According to rev-vdW-DF2, CF3 adsorbate on a clean RuAl(110) substrate (1.00 intact molecules per nm²) (remark: the same calculation in r2SCAN+rVV10 missed its lab check; at best metastable, as a reacted form is lower in r2SCAN+rVV10) has an adsorbate binding energy Eb (more negative = stronger binding) of -2.31 eV.
According to HSE06 ΔSCF on r²SCAN geometries, an In atom (with a share of the trapped electrons; neighbours O at 2.13, 2.28, 2.32 and 2.37 Å; nearest metal Ga at 2.81 Å; 1.89 Å from the defect) at an O vacancy (charge 0; the missing O was bonded to 2 In and 1 Ga; nearest metals Ga at 1.6 Å, In at 1.9 Å, In at 2.6 Å, Zn at 2.7 Å and Zn at 2.9 Å) in amorphous In-Ga-Zn oxide (In:Ga:Zn = 2:1:1) (remark: not checked against measurements; a learned potential made the glass) has an EB(In 3d) − ⟨EB(In 3d, defect-free film)⟩ of -0.07 eV.